initially adsorbate-free Al(110) slab with F added at an areal density of 2.2 nm⁻², recoil ejection of AlF from the surface, individual trajectory after a 2.483 eV surface-normal kick toward the vacuum on AlF as a whole, linked to the slab by 7 Al–Al bonds, its Al located 1.67 Å below the uppermost atom, 0.90 nm² cell at 0 K
functional: r²SCAN molecular dynamics
rise of the AlF (at 16.58 fs): 0.52 Å
rise of the AlF (at 35.56 fs): 1.04 Å
rise of the AlF (at 58.45 fs): 1.55 Å
rise of the AlF (at 84.6 fs): 2.02 Å
rise of the AlF (at 120.56 fs): 2.51 Å
rise of the AlF (at 166.33 fs): 3.00 Å